Simulation summary

| formula | space group | functional | Vzz at the Br nucleus [×10²¹ V/m²] | Br quadrupolar asymmetry parameter ηQ | abs(CQ) for Br [MHz] | highest nuclear quadrupole resonance frequency of bromine [MHz] |
|---|---|---|---|---|---|---|
| trigonal sodium calcium bismuth bromide (NaCaBiBr6) | #163 | r2SCAN+rVV10 | 20.4 | 0.68 | 152 | 81.7 |